Calculated properties

With PBEsol with the coupling to phonons, we obtain for RuTa2H (space group I4/mcm, #140) a Sommerfeld coefficient γ of 13.29 mJ/(mol K²).
With PBEsol with the coupling to phonons, we obtain for Cd3PtPd2Ra3 (space group P-62m, #189) a Sommerfeld coefficient γ of 8.55 mJ/(mol K²).